First-principles data

tetragonal InZr3 (space group I4/mmm, tetragonal) | r2SCAN | wavelength of the reflectance dip 450 nm | R at the reflectance dip 50 %
CaCu2AgAs2 (space group P-3m1) | r2SCAN | wavelength of the reflectance dip 600 nm | R at the reflectance dip 30 %
CaSbAs (space group Cmcm) | r²SCAN+rVV10 | wavelength of the reflectance dip 410 nm | R at the reflectance dip 39 %
orthorhombic AgTiSc (space group Cmcm, orthorhombic) | r2SCAN | wavelength of the reflectance dip 570 nm | R at the reflectance dip 54 %
hexagonal TaSnS2 (space group P6_3/mmc, hexagonal) | r2SCAN | wavelength of the reflectance dip 480 nm | R at the reflectance dip 32 %
hexagonal Sn2Al3RuY3 (space group P-62m, hexagonal) | r2SCAN | wavelength of the reflectance dip 550 nm | R at the reflectance dip 44 %
cubic Cu6YO8 (space group Fm-3m, cubic) | r2SCAN | wavelength of the reflectance dip 460 nm | R at the reflectance dip 18 %
monoclinic Y6PSe2S3 (space group C2/m, monoclinic) | r2SCAN | wavelength of the reflectance dip 450 nm | R at the reflectance dip 8 %